DFT results

## CaCo3Ga2 (P6/mmm, hexagonal)
DFT (r2SCAN) results
magnetic moment per atom: 0.00 μB/atom

## BaY2In2 (P4/mbm, tetragonal)
DFT (r2SCAN) results
magnetic moment per atom: 0.11 μB/atom

## Rb2Cu3PdF12 (R-3m, rhombohedral)
DFT (r2SCAN) results
magnetic moment per atom: 0.00 μB/atom

## Ba2Mn2Sb2O (P63/mmc, hexagonal)
r2SCAN+rVV10 results
magnetic moment per atom: 0.00 μB/atom

## NiScInTe3 (Cmcm, orthorhombic)
r2SCAN+rVV10 results
magnetic moment per atom: 0.00 μB/atom

## Ca2B8O15 (P-1)
DFT (r2SCAN) results
magnetic moment per atom: 0.04 μB/atom

## MgPt2RhO6 (Cmmm, orthorhombic)
DFT (r2SCAN) results
magnetic moment per atom: 0.04 μB/atom

## PaHTe (P-6m2, hexagonal)
DFT (r2SCAN) results
magnetic moment per atom: 0.00 μB/atom

## CsPbCuF6 (C2/m)
r2SCAN+U results
magnetic moment per atom: 0.00 μB/atom

## CeYbAl2O6 (Imm2, orthorhombic)
r2SCAN+U results
magnetic moment per atom: 0.00 μB/atom

## VCuSb (I4/mmm, tetragonal)
DFT (r2SCAN) results
magnetic moment per atom: 0.00 μB/atom

## A-site-ordered BaYMn2O6 (C2/m, monoclinic)
r2SCAN+U results
magnetic moment per atom: 0.70 μB/atom

## AgCuPdO4 (Imma)
DFT (r2SCAN) results
magnetic moment per atom: 0.01 μB/atom

## HgIn5Br6 (C2/m, monoclinic)
r2SCAN+rVV10 results
magnetic moment per atom: 0.00 μB/atom

## Ba6N3Te (P21/m, monoclinic)
r2SCAN+rVV10 results
magnetic moment per atom: 0.03 μB/atom

## Fe2Cu2Al3 (Cmmm, orthorhombic)
DFT (r2SCAN) results
magnetic moment per atom: 0.00 μB/atom

## La2Fe3Ge5 (C2/m, monoclinic)
DFT (r2SCAN) results
magnetic moment per atom: 0.00 μB/atom

## Ti2MnPt (P4/mmm, tetragonal)
DFT (r2SCAN) results
magnetic moment per atom: 0.00 μB/atom

## Li3CrF6 (Pna21, orthorhombic)
r2SCAN+U results
magnetic moment per atom: 0.00 μB/atom

## Co14Al (P42/mnm, tetragonal)
DFT (r2SCAN) results
magnetic moment per atom: 1.68 μB/atom

## NbCrMnAl (F-43m, cubic)
DFT (r2SCAN) results
magnetic moment per atom: 0.75 μB/atom

## Y3Co3Ga8 (Immm, orthorhombic)
DFT (r2SCAN) results
magnetic moment per atom: 0.00 μB/atom

## Mn7(PO4)6 (P-1, triclinic)
r2SCAN+U results
magnetic moment per atom: 0.57 μB/atom

## Na2CdUTe4 (P2/m, monoclinic)
r2SCAN+rVV10 results
magnetic moment per atom: 0.00 μB/atom